Simulation summary

| compound | system | method | remark | result |
|---|---|---|---|---|
| TiHI3* → TiI3* + H* on the Al-terminated Al3Ti(110) surface | - | rev-vdW-DF2 | this method missed its lab check; the saddle has no imaginary mode on a rigid slab | ETS − EIS, with the adsorbed reactant as initial state 0.63 eV |
| first intermediate in the aqueous cleavage of the Si-O bond of Si(OSiH3)F2-OSiH3 (a cluster model of SiO2) by F⁻ | 3 further explicit waters, etchant at 1 mol/L, associative path; at this point: adduct | ωB97M-V/SMD//B3LYP-D4 | - | bond order (Wiberg) of the Si–O linkage to the departing fragment 0.66; partial charge on the central Si from IAO population analysis 1.99 e; partial charge on the leaving oxygen from intrinsic atomic orbital analysis -1.01 e |
| surface reaction Al(C2H5)3F_ads → Al(C2H5)2F_ads + C2H5_ads on RuAl(100), Al termination | - | r2SCAN+rVV10//rev-vdW-DF2 | the same calculation in rev-vdW-DF2 missed its lab check; no saddle, as the path falls straight to the products; the top lies below the separated reactants or products | Ea along the proposed path (from the adsorbed reactant) -0.16 eV |
| bcc Mo(111) surface vacancy | non-reconstructed surface | r2SCAN + transition-state theory with r2SCAN vibrations | this method missed its lab check on pure metals' adatoms; this ideal face wouldn't be stable in equilibrium | log10 of the defect diffusion coefficient in cm²/s at 300 °C -14.9; log10 of the thickness–diffusivity product δD_s for surface diffusion in cm³ s⁻¹ at 100 °C -38.6; log10 of the thickness–diffusivity product δD_s for surface diffusion in cm³ s⁻¹ at 300 °C -28.2; log10 of the thickness–diffusivity product δD_s for surface diffusion in cm³ s⁻¹ at 400 °C -25.3 |